DFT results

Heusler LuCu$_{2}$In was studied in r2SCAN (remark: doubtful: it includes the strain energy of another functional's geometry), where its formation enthalpy equals -0.4 eV per atom.

Within revPBE, orthorhombic ZnGeN2 (space group Pna21) (+3% biaxial strain in the (001) plane, other dimensions held) is found to have an effective mass of electrons of 0.16 m_0.

Al1 As2 In5 P4 (space group P3m1) (under biaxial strain of -2% in the (0001) plane) was studied in MACE-MPA-0 (machine-learned potential), where its average volume per atom equals 26 Å³/atom.

Al1 La2 O6 Ru1 (space group P4/mmm) was studied in PET-OMat-S (machine-learned potential), where its C44 equals 44.97 GPa, its ν$_{VRH}$ equals 0.333, its longitudinal acoustic velocity (polycrystalline average) equals 6.349 km/s, its transverse acoustic velocity v$_{T}$ in polycrystalline form equals 3.181 km/s and its elastic Debye temperature θ$_{D}$ equals 466.7 K.

Ag1 Li1 Nb1 Zr1 (space group Pmm2) (under biaxial strain of +2% in the (100) plane) was studied in PBE (remark: doubtful), where its strain energy equals 6.317 meV/atom.

Bi3 Sb2 Te5 (space group R$\bar{3}$m) (P = 3 GPa) was studied in PBEsol, where its average volume per atom equals 29 Å³/atom.

C1 N1 Ru1 W1 (space group P$\bar{6}$m2) (P = 9 GPa) was studied in PBEsol, where its average DOS within approximately ±0.2 eV of the Fermi level equals 0.630 states/eV per atom.

Within PET-OMat-S (machine-learned potential), Fe2 Mn3 Ni3 (space group Pmmm) is found to have a lowest q = 0 optical phonon frequency ν$_{opt}$ (minus sign if imaginary) of 145.2 cm-1.

Within PBEsol, NaAsF6 (space group Fm-3m) (on the lattice of NaSbF6) (remark: without LO-TO splitting) is found to have a highest-frequency Γ mode without LO–TO splitting of 658 cm-1.

L12 Ni3Ge (space group Pm-3m) was studied in SCAN, where its average v$_{F}$ equals 1.686 10⁵ m/s.

Within LDA, Al2PAs (space group R3m) (+1% uniaxial strain along [0001], other dimensions held) is found to have a calculated minimum direct band gap of 2.119 eV.

Within r²SCAN+D3(BJ), C1 Ge2 Si1 (space group P$\bar{6}$m2) (P = 1.5 GPa) (remark: without LO-TO splitting) is found to have a highest-frequency Γ mode without LO–TO splitting of 513 cm-1.